First-principles data

Crystal, System, Method, Remark, Result
ordinary Si–O bond in the vicinity of the interface of amorphous SiO2 on amorphous InGaZnO4, "0.4 Å into the amorphous InGaZnO4 from interface 1, total charge 0, reaction: Si-O + H2S → Si-SH + H-O", HISS + transition-state theory with a kT/h prefactor, one path at one site in one model; not checked against measurements, "log10(k_forward [s⁻¹]), ZPE included, at 125 °C -35.7; log10(k_forward [s⁻¹]), ZPE included, at 400 °C -15.6; log10 kr (s⁻¹, ZPE-corrected, T = 125 °C) -16.0; log10 kr (s⁻¹, ZPE-corrected, T = 400 °C) -3.9"
an O vacancy near the interface of amorphous Al2O3 on amorphous InGaZn4O7, "0.2 Å into the amorphous Al2O3 from interface 1, total charge +1, reaction: H in the O vacancy → the vacancy + H on a nearby anion", r²SCAN + transition-state theory with a kT/h prefactor, one path at one site in one model; may include a change elsewhere in the stack; not checked against measurements, "log10(k_forward [s⁻¹]), ZPE included, at 125 °C -1.7; log10(k_forward [s⁻¹]), ZPE included, at 400 °C 4.5; log10 kr (s⁻¹, ZPE-corrected, T = 125 °C) -0.2; log10 kr (s⁻¹, ZPE-corrected, T = 400 °C) 5.4"
vacant O site near the boundary between non-crystalline ZrO2 and non-crystalline SiO2, "2.0 Å into the amorphous ZrO2 from interface 1, total charge +1, reaction: H in the O vacancy → the vacancy + H on a nearby anion", HSE06 + transition-state theory with a kT/h prefactor, one path at one site in one model; not checked against measurements, "log10(k_forward [s⁻¹]), ZPE included, at 125 °C -21.4; log10(k_forward [s⁻¹]), ZPE included, at 400 °C -7.1"
a Si dangling bond (backed by two O and one Si) near the interface of SiO2 on Si0.75Ge0.25(110) strained to Si, "1.4 Å into the amorphous SiO2 from interface 1, total charge 0, reaction: Si• + HCl → Si-Cl + H", HISS + transition-state theory with a kT/h prefactor, one path at one site in one model; not checked against measurements, "log10(k_forward [s⁻¹]), ZPE included, at 125 °C 4.9; log10(k_forward [s⁻¹]), ZPE included, at 400 °C 8.4; log10 kr (s⁻¹, ZPE-corrected, T = 125 °C) 1.1; log10 kr (s⁻¹, ZPE-corrected, T = 400 °C) 6.2"
near-interface N dangling bond back-bonded to two Si for Si3N4 on polar GaN faces, "2.7 Å into the amorphous Si3N4 from interface 1, the Ga face, (0001), of GaN against Si3N4, total charge 0, reaction: N-H + H′2 → N-H′ + HH′", r²SCAN + transition-state theory with a kT/h prefactor, "one path at one site in one model; the bonds that change differ from those named; more than one step, with one saddle converged; not checked against measurements", "log10(k_forward [s⁻¹]), ZPE included, at 125 °C 10.9; log10(k_forward [s⁻¹]), ZPE included, at 400 °C 12.0; log10 kr (s⁻¹, ZPE-corrected, T = 125 °C) -3.5; log10 kr (s⁻¹, ZPE-corrected, T = 400 °C) 3.4"
Si dangling bond bonded to three C atoms near the interface between nitrided SiO2 and the polar faces of 4H-SiC, "0.7 Å into the 4H-SiC from interface 1, the Si face, (0001), of 4H-SiC against nitrided SiO2, total charge 0, reaction: Si-H → bare Si + H in a nearby bond", HISS + transition-state theory with a kT/h prefactor, one path at one site in one model; the bonds that change differ from those named; the same calculation in HSE06 missed its lab check, "log10(k_forward [s⁻¹]), ZPE included, at 125 °C -45.1; log10(k_forward [s⁻¹]), ZPE included, at 400 °C -21.2; log10 kr (s⁻¹, ZPE-corrected, T = 125 °C) 8.4; log10 kr (s⁻¹, ZPE-corrected, T = 400 °C) 10.5"
ordinary Hf–O bond in the vicinity of the interface of amorphous HfO2 on amorphous InGa3Zn2O8, "3.0 Å into the amorphous HfO2 from interface 1, total charge 0, reaction: Hf-O + H2 → Hf-H + H-O", r²SCAN+rVV10 + transition-state theory with a kT/h prefactor, one path at one site in one model; the reactants have a lower arrangement; not checked against measurements, "log10(k_forward [s⁻¹]), ZPE included, at 125 °C 8.8; log10(k_forward [s⁻¹]), ZPE included, at 400 °C 10.7"
vacant O site near the boundary between non-crystalline Al2O3 and non-crystalline InGaZnO4, "0.6 Å into the amorphous Al2O3 from interface 1, total charge +2, reaction: H in the O vacancy + H on a nearby anion → the vacancy + H2", r²SCAN + transition-state theory with a kT/h prefactor, one path at one site in one model; not checked against measurements, "log10(k_forward [s⁻¹]), ZPE included, at 125 °C -2.2; log10(k_forward [s⁻¹]), ZPE included, at 400 °C 4.2; log10 kr (s⁻¹, ZPE-corrected, T = 125 °C) 5.1; log10 kr (s⁻¹, ZPE-corrected, T = 400 °C) 8.5"
O vacancy near an interface of the HfO2/SiO2/Si(001) stack, "4.5 Å into the amorphous HfO2 from interface 2, the first interface of SiO2 with HfO2, total charge 0, reaction: the O vacancy + H2 → 2 H on its cations", HSE06 + transition-state theory with a kT/h prefactor, one path at one site in one model; not checked against measurements, "log10(k_forward [s⁻¹]), ZPE included, at 125 °C 9.7; log10(k_forward [s⁻¹]), ZPE included, at 400 °C 11.3; log10 kr (s⁻¹, ZPE-corrected, T = 125 °C) -11.6; log10 kr (s⁻¹, ZPE-corrected, T = 400 °C) -1.3"
a Si dangling bond (backed by two O and one Si) near the interface of SiO2 on Si(001) (model 2), "0.9 Å into the amorphous SiO2 from interface 1, total charge 0, reaction: Si• + HF → Si-F + H", LC-ωPBE + transition-state theory with a kT/h prefactor, "one path at one site in one model; a route with other bond changes is lower; the released atom ends up bonded, not free; an end point may not be fully relaxed; more than one step, with one saddle converged; the path dips below its start; not checked against measurements", "log10(k_forward [s⁻¹]), ZPE included, at 125 °C 2.6; log10(k_forward [s⁻¹]), ZPE included, at 400 °C 7.0"
Si4O5N2/Si(001), "Si dangling bond (backed by three Si, a centre of the Pb family) near the interface, 0.9 Å into the Si from interface 1, total charge 0, reaction: Si• + HF → Si-F + H", r²SCAN+rVV10 + transition-state theory with a kT/h prefactor, "one path at one site in one model; a route with other bond changes is lower; the released atom ends up bonded, not free; not checked against measurements", "log10(k_forward [s⁻¹]), ZPE included, at 125 °C 6.5; log10(k_forward [s⁻¹]), ZPE included, at 400 °C 9.4; log10 kr (s⁻¹, ZPE-corrected, T = 125 °C) -2.2; log10 kr (s⁻¹, ZPE-corrected, T = 400 °C) 4.2"
regular O atom near the a-Al2O3/a-In3GaZn2O8 interface, "4.2 Å into the amorphous In3GaZn2O8 from interface 2, total charge +1, reaction: O-H → H on another O, sought towards the channel's middle", HISS + transition-state theory with a kT/h prefactor, one path at one site in one model; not checked against measurements, "log10(k_forward [s⁻¹]), ZPE included, at 125 °C 10.7; log10(k_forward [s⁻¹]), ZPE included, at 400 °C 11.8"